| Formula | Symmetry | System | Functional | Remark | Result |
|---|---|---|---|---|---|
| beta-Ga2O3 | C2/m | S on O's site next to interstitial O, charge 0, on the O site with 3 Ga at 1.84 to 1.94 Å | r2SCAN | such values missed their lab check, which had only other elements | initial-state Ga 2p core-level binding energy shift relative to the pristine crystal, averaged over 2 atoms at 2.5 Å from the defect center (lower value of 2 inequivalent site types at that distance) -0.33 eV; initial-state Ga 2p core-level binding energy shift relative to the pristine crystal, averaged over 2 atoms at 2.5 Å from the defect center (higher value of 2 inequivalent site types at that distance) 0.33 eV; ΔEB(Ga 2p) w.r.t. perfect bulk (initial-state approx., 1 atom, 2.7 Å from defect center) 0.70 eV; ΔEB(Ga 2p) w.r.t. perfect bulk (initial-state approx., 1 atom, 3.1 Å from defect center) 0.05 eV |
| hexagonal GaN | - | Ir at an interstitial site, net charge +1 e | r2SCAN | such values missed their lab check, which had only other elements | initial-state Ga 2p core-level binding-energy shift relative to the perfect crystal, averaged over 2 atoms 2.3 Å from the defect center 0.95 eV; ΔEB(Ga 2p) w.r.t. perfect bulk (initial-state approx., 1 atom, 2.6 Å from defect center) 0.31 eV; ΔEB(Ga 2p) w.r.t. perfect bulk (initial-state approx., 1 atom, 2.7 Å from defect center) 0.63 eV; initial-state Ga 2p core-level binding-energy shift relative to the perfect crystal, averaged over 2 atoms 2.8 Å from the defect center 0.38 eV; ΔEB(Ga 2p) w.r.t. perfect bulk (initial-state approx., 1 atom, 3.4 Å from defect center) 0.25 eV |